Calculated properties

At the transition-state theory on r²SCAN+rVV10 level, the reaction CH2CH(CH3)2* → H* + CH2C(CH3)2(g) (β-hydride elimination; the group's β H atom goes to a surface Si atom that is two bonds from its site) at the two atoms of one dimer (Si-CH2CH(CH3)2 and Si-H) on otherwise clean Si(001)-2×1 (2.36 nm² cell) (remark: not checked against measurements; a state with two lone dangling bonds may have a lower, spin-polarized form; the products lie above the transition state) shows a common logarithm of the reaction rate constant over the barrier (s⁻¹) at T = 400 °C of 4.8, a common logarithm of the reaction rate constant over the barrier (s⁻¹) at T = 600 °C of 6.8, a common logarithm of the reaction rate constant over the barrier (s⁻¹) at T = 800 °C of 8.1 and a common logarithm of the reaction rate constant over the barrier (s⁻¹) at T = 1000 °C of 8.9.

According to transition-state theory on ωB97M-V//r²SCAN+rVV10, the reaction PH2* → PH* + H* (decomposition of an adsorbed fragment; the group's H moves to a surface C atom that is bonded to its site) at two bonded surface atoms (Si-PH2 and bare C) on otherwise hydrogen-covered 4H-SiC(11-20) (surface cell area 1.07 nm²) (remark: r2SCAN+rVV10 missed its lab check on barriers) has a common logarithm of the reaction rate constant over the barrier (s⁻¹) at T = 1100 °C of 9.1, a common logarithm of the reaction rate constant over the barrier (s⁻¹) at T = 1350 °C of 9.7 and a common logarithm of the reaction rate constant over the barrier (s⁻¹) at T = 1600 °C of 10.2.

At the transition-state theory on rev-vdW-DF2//r²SCAN+rVV10 level, the reaction O-WF5* + H2O + H2O → O-WF4(OH)* + HF + H2O (co-reactant's ligand exchange; following O-H* + WF6 → O-WF5* + HF; the grafted W is bonded to one O of the surface) on α-cristobalite SiO2(101) with 4.9 single Si-OH groups per nm² (surface cell area 1.63 nm²) (remark: r2SCAN+rVV10 missed its lab check on barriers; the products lie above the transition state) shows a log10 of the rate coefficient in s⁻¹ for crossing the barrier out of the adsorbed state at 100 °C of 0.7, a log10 of the rate coefficient in s⁻¹ for crossing the barrier out of the adsorbed state at 200 °C of 3.0, a log10 of the rate coefficient in s⁻¹ for crossing the barrier out of the adsorbed state at 300 °C of 4.5 and a log10 of the rate coefficient in s⁻¹ for crossing the barrier out of the adsorbed state at 400 °C of 5.5.

At the transition-state theory on r²SCAN+rVV10 level, the etch step *AlBr + *Br → AlBr2(g) (the Al is an adatom, and takes Br from the terrace) on NiAl(110) with 1.1 Br per nm² on its terrace (0.92 nm² cell) (remark: not checked against measurements; a higher saddle may lie on the way; the products lie above the transition state) shows a log10(k [s⁻¹]) of the activated step at 25 °C of 9.4, a log10(k [s⁻¹]) of the activated step at 250 °C of 10.7 and a log10(k [s⁻¹]) of the activated step at 600 °C of 11.4.